| formula | symmetry | case | theory | lowest ω_opt(Γ) (< 0 if imaginary) [cm^-1] |
|---|---|---|---|---|
| C10H10Br2N2 | P-1 | at 4 GPa | rVV10 | -28.12 |